Calculated properties

Na2Li2CaP2 (R-3m) by r²SCAN → ion-clamped dielectric constant (r²SCAN) 6.51
ZnTa2O6 (P4_2/mnm) by r²SCAN → ion-clamped dielectric constant (r²SCAN) 5.10
Zr2HS3Br3 (Cm) by r²SCAN → ion-clamped dielectric constant (r²SCAN) 5.00
KCaI2Br (Cmcm) by r²SCAN → ion-clamped dielectric constant (r²SCAN) 3.28
LiGaTeCl2 (Pmn2_1) by r²SCAN → ion-clamped dielectric constant (r²SCAN) 4.34
RbNbCl6 (R-3) by r²SCAN → ion-clamped dielectric constant (r²SCAN) 3.58
delta-UO3 by r²SCAN → ion-clamped dielectric constant (r²SCAN) 5.84
LaAsTe (Pnma) by r²SCAN → ion-clamped dielectric constant (r²SCAN) 16.69
SrZn(SCN)4 (C2) by r²SCAN → ion-clamped dielectric constant (r²SCAN) 3.04
LiI·H2O (Pmma) by r²SCAN → ion-clamped dielectric constant (r²SCAN) 3.15
BaCuBr3 (Cc) by r²SCAN → ion-clamped dielectric constant (r²SCAN) 3.78
MgZnSn2O6 (R3) by r²SCAN → ion-clamped dielectric constant (r²SCAN) 4.02